{"compound": "trigonal Ga4Al2As3Sb3", "space_group": "P3m1", "method": "PET-OMAD-S (machine-learned potential)", "shear modulus (Hill average) [GPa]": 30.17, "Young's modulus (Hill average) [GPa]": 76.44, "elastic constant C11 [GPa]": 98.06, "elastic constant C12 [GPa]": 33.70, "elastic constant C13 [GPa]": 29.41, "elastic constant C33 [GPa]": 110.8}
{"compound": "TaPt6Ga", "space_group": "P4/mmm", "method": "PET-OMat-S (machine-learned potential)", "shear modulus (Hill average) [GPa]": 79.22, "Young's modulus (Hill average) [GPa]": 212.7, "elastic constant C11 [GPa]": 314.5, "elastic constant C12 [GPa]": 180.4, "elastic constant C13 [GPa]": 183.3, "elastic constant C33 [GPa]": 299.9}
{"compound": "cubic inverse perovskite Ca3GeO", "method": "GGA-PBEsol", "shear modulus (Hill average) [GPa]": 52.88, "Young's modulus (Hill average) [GPa]": 124.0, "elastic constant C11 [GPa]": 134.5, "elastic constant C12 [GPa]": 27.26, "elastic constant C44 [GPa]": 52.39, "Poisson's ratio (Hill average)": 0.172}
{"compound": "triclinic Ga2In2Te5Se", "space_group": "P1", "method": "PET-OMat-S (machine-learned potential)", "shear modulus (Hill average) [GPa]": 12.63, "Young's modulus (Hill average) [GPa]": 31.10, "Poisson's ratio (Hill average)": 0.232, "longitudinal speed of sound in a polycrystal [km/s]": 2.627, "transverse speed of sound in a polycrystal [km/s]": 1.552, "elastic Debye temperature [K]": 157.4}
{"compound": "orthorhombic FeCo3B2", "space_group": "Fmm2", "method": "PET-OMat-S (machine-learned potential)", "shear modulus (Hill average) [GPa]": 119.4, "Young's modulus (Hill average) [GPa]": 309.1, "Poisson's ratio (Hill average)": 0.294, "longitudinal speed of sound in a polycrystal [km/s]": 7.137, "transverse speed of sound in a polycrystal [km/s]": 3.855, "elastic Debye temperature [K]": 621.5}
{"compound": "orthorhombic Ba2SiS4 (barium thiosilicate)", "space_group": "Ama2", "method": "SevenNet-0 (machine-learned potential)", "shear modulus (Hill average) [GPa]": 9.34, "Young's modulus (Hill average) [GPa]": 25.36, "Poisson's ratio (Hill average)": 0.358, "longitudinal speed of sound in a polycrystal [km/s]": 3.461, "transverse speed of sound in a polycrystal [km/s]": 1.629, "elastic Debye temperature [K]": 177.6}
{"compound": "orthorhombic TiNiCu4Al2", "space_group": "Pmmm", "method": "EAM (force field)", "shear modulus (Hill average) [GPa]": 23.69, "Young's modulus (Hill average) [GPa]": 64.64, "Poisson's ratio (Hill average)": 0.364, "longitudinal speed of sound in a polycrystal [km/s]": 4.235, "transverse speed of sound in a polycrystal [km/s]": 1.959, "elastic Debye temperature [K]": 273.0}
{"compound": "rhombohedral Hg3ZnTe4", "space_group": "R3m", "method": "GGA-PBEsol", "shear modulus (Hill average) [GPa]": 15.41, "Young's modulus (Hill average) [GPa]": 41.33, "elastic constant C11 [GPa]": 66.71, "elastic constant C12 [GPa]": 32.62, "elastic constant C13 [GPa]": 29.09, "elastic constant C33 [GPa]": 75.29}
{"compound": "tetragonal Pd6NiBi", "space_group": "P4/mmm", "method": "PET-OMat-S (machine-learned potential)", "shear modulus (Hill average) [GPa]": 34.60, "Young's modulus (Hill average) [GPa]": 95.88, "elastic constant C11 [GPa]": 170.7, "elastic constant C12 [GPa]": 125.3, "elastic constant C13 [GPa]": 125.8, "elastic constant C33 [GPa]": 162.0}
{"compound": "CaPt2AlGa", "space_group": "P4/nmm", "method": "PET-MAD-S 1.6 (machine-learned potential)", "shear modulus (Hill average) [GPa]": 28.58, "Young's modulus (Hill average) [GPa]": 78.27, "elastic constant C11 [GPa]": 125.6, "elastic constant C12 [GPa]": 66.80, "elastic constant C13 [GPa]": 99.50, "elastic constant C33 [GPa]": 149.5}
{"compound": "tetragonal K5PtAuO2", "space_group": "P4/mmm", "method": "MACE-MPA-0 (machine-learned potential)", "shear modulus (Hill average) [GPa]": 10.75, "Young's modulus (Hill average) [GPa]": 27.31, "elastic constant C11 [GPa]": 34.11, "elastic constant C12 [GPa]": 6.69, "elastic constant C13 [GPa]": 10.22, "elastic constant C33 [GPa]": 64.73}
{"compound": "trigonal ZnAl2GeO6", "space_group": "P-3m1", "system": "at the lattice parameters of ZnGa2GeO6", "method": "SevenNet-l3i5+D3(BJ) (machine-learned potential)", "shear modulus (Hill average) [GPa]": 43.70, "Young's modulus (Hill average) [GPa]": 107.4, "elastic constant C11 [GPa]": 246.1, "elastic constant C12 [GPa]": 99.76, "elastic constant C13 [GPa]": 19.54, "elastic constant C33 [GPa]": 45.03}
{"compound": "orthorhombic Cs3KPd2H4", "space_group": "Amm2", "system": "at the lattice parameters of Cs3RbPd2H4", "method": "PET-MAD-S 1.6+D3(BJ) (machine-learned potential)", "shear modulus (Hill average) [GPa]": 6.40, "Young's modulus (Hill average) [GPa]": 16.78, "Poisson's ratio (Hill average)": 0.310, "longitudinal speed of sound in a polycrystal [km/s]": 2.307, "transverse speed of sound in a polycrystal [km/s]": 1.211, "elastic Debye temperature [K]": 138.1}
{"compound": "tetragonal Lu5FeAg4", "space_group": "P4/mmm", "method": "MACE-MPA-0 (machine-learned potential)", "shear modulus (Hill average) [GPa]": 32.29, "Young's modulus (Hill average) [GPa]": 83.34, "elastic constant C11 [GPa]": 103.7, "elastic constant C12 [GPa]": 38.05, "elastic constant C13 [GPa]": 51.54, "elastic constant C33 [GPa]": 109.5}
{"compound": "orthorhombic Sc2AsSe", "space_group": "Pmmn", "method": "PET-MAD-S 1.6 (machine-learned potential)", "shear modulus (Hill average) [GPa]": 52.20, "Young's modulus (Hill average) [GPa]": 128.7, "Poisson's ratio (Hill average)": 0.233, "longitudinal speed of sound in a polycrystal [km/s]": 5.513, "transverse speed of sound in a polycrystal [km/s]": 3.252, "elastic Debye temperature [K]": 391.9}
{"compound": "tetragonal Sc4FePt", "space_group": "P4/mmm", "method": "PET-OMat-S (machine-learned potential)", "shear modulus (Hill average) [GPa]": 31.72, "Young's modulus (Hill average) [GPa]": 81.99, "elastic constant C11 [GPa]": 135.4, "elastic constant C12 [GPa]": 38.34, "elastic constant C13 [GPa]": 51.20, "elastic constant C33 [GPa]": 68.24}
{"compound": "cubic MnRh2Ga", "space_group": "Fm-3m", "method": "MACE-MPA-0 (machine-learned potential)", "shear modulus (Hill average) [GPa]": 79.25, "Young's modulus (Hill average) [GPa]": 209.0, "elastic constant C11 [GPa]": 259.4, "elastic constant C12 [GPa]": 158.3, "elastic constant C44 [GPa]": 107.1, "Poisson's ratio (Hill average)": 0.319}
{"compound": "rhombohedral AuAlSe2", "space_group": "R-3m", "method": "rev-vdW-DF2", "shear modulus (Hill average) [GPa]": 19.40, "Young's modulus (Hill average) [GPa]": 52.75, "Poisson's ratio (Hill average)": 0.359}
{"compound": "monoclinic Sr4Mg4SnPb3", "space_group": "Pm", "method": "PET-OMAD-S (machine-learned potential)", "shear modulus (Hill average) [GPa]": 24.43, "Young's modulus (Hill average) [GPa]": 59.04, "Poisson's ratio (Hill average)": 0.208, "longitudinal speed of sound in a polycrystal [km/s]": 3.451, "transverse speed of sound in a polycrystal [km/s]": 2.095, "elastic Debye temperature [K]": 222.9}
{"compound": "tetragonal NbVAu8Ag2", "space_group": "P4/mmm", "method": "PET-OMat-S (machine-learned potential)", "shear modulus (Hill average) [GPa]": 27.39, "Young's modulus (Hill average) [GPa]": 76.52, "elastic constant C11 [GPa]": 159.2, "elastic constant C12 [GPa]": 86.51, "elastic constant C13 [GPa]": 118.0, "elastic constant C33 [GPa]": 156.9}
{"compound": "cubic WRh3", "space_group": "Pm-3m", "method": "PET-MAD-S 1.6 (machine-learned potential)", "shear modulus (Hill average) [GPa]": 139.6, "Young's modulus (Hill average) [GPa]": 354.6, "energy relative to the P63/mmc structure [meV/atom]": 51.16, "Poisson's ratio (Hill average)": 0.270, "longitudinal speed of sound in a polycrystal [km/s]": 5.531, "transverse speed of sound in a polycrystal [km/s]": 3.103}
{"compound": "orthorhombic LaNi2In", "space_group": "Amm2", "method": "SevenNet-l3i5 (machine-learned potential)", "shear modulus (Hill average) [GPa]": 22.46, "Young's modulus (Hill average) [GPa]": 61.77, "energy relative to the Pmma structure [meV/atom]": 78.13, "Poisson's ratio (Hill average)": 0.375, "longitudinal speed of sound in a polycrystal [km/s]": 3.760, "transverse speed of sound in a polycrystal [km/s]": 1.680}
{"compound": "trigonal Rb2PdNiH6", "space_group": "P-3m1", "system": "at the lattice parameters of K2PdNiH6", "method": "r²SCAN", "shear modulus (Hill average) [GPa]": 16.25, "Young's modulus (Hill average) [GPa]": 43.05, "elastic constant C11 [GPa]": 53.95, "elastic constant C12 [GPa]": 28.32, "elastic constant C13 [GPa]": 14.99}
{"compound": "tetragonal Cu2HgSnSe4", "space_group": "I-4", "method": "PET-MAD-S 1.6 (machine-learned potential)", "shear modulus (Hill average) [GPa]": 19.40, "Young's modulus (Hill average) [GPa]": 52.29, "elastic constant C11 [GPa]": 71.10, "elastic constant C12 [GPa]": 49.63, "elastic constant C13 [GPa]": 50.17, "elastic constant C33 [GPa]": 72.16}